We ran DFT (PBEsol) on Cu2AuCl3 (P-3m1) and found that its volume is 17.0 Å³/atom.